Calculated properties

1. CaMgSi$_{2}$O$_{6}$ diopside: r2SCAN meta-GGA ρ 3.27 g cm⁻³, decomposition energy ΔE$_{d}$ (compound minus competing phases) -16 meV atom⁻¹, cohesive energy per atom 6.21 eV atom⁻¹; vs measured: density 3.25 g/cm³ (diopside, monoclinic)
2. ScAl$_{3}$Te$_{6}$ in P$\bar{3}$1c, tellurium vacancy: the study of a defect in HSE06 (with r2SCAN+rVV10's lattice and size correction) donor level below the CBM (HSE06) 1.34 eV, HSE06 energy separation between the deepest anion vacancy level and the nearer band edge 0.87 eV